Simulation summary

We ran MS-PBEl on a P-for-As substitution in a sheet of Ni5AsTe2 (1 out of 4) (remark: doubtful: it includes the strain energy of another functional's geometry) and found that its substitution energy E_sub is -0.47 eV. We ran r²SCAN on the (10-10) surface plane of TiCo3 [P63/mmc] (slab thickness = 10.9 Å) (remark: doubtful) and found that its D(E) averaged from about 0.2 eV below to about 0.2 eV above E_F is 0.887 states/eV per atom, its DOS spin polarization near E_F is -59.59 % and its highest spin magnetic moment among all atomic sites is 1.788 μB. When a neutral Ca-site vacancy in Ca2Cr3O8 [C2/m] (26-atom host supercell) is calculated with r²SCAN (remark: doubtful: the average over energy may be far from the value at the Fermi level itself, and can even change the other way), the D(E) averaged from about 0.4 eV below to about 0.4 eV above E_F is 0.277 states/eV per atom. We ran r²SCAN on Mo substituting for Sn in δ-AuSn [P63/mmc] (1 in 16) (remark: doubtful: two programs disagree under PBEsol) and found that its average bond length at the dopant site (6 nearest neighbors) is 2.858 Å.